DFT results

r²SCAN+rVV10 predicts that PbS2O3 (Pbca) has a Bader volume averaged over Pb sites of 21.7 Å3, a Bader volume averaged over S sites of 15.9 Å3 and a Bader volume averaged over O sites of 15.0 Å3.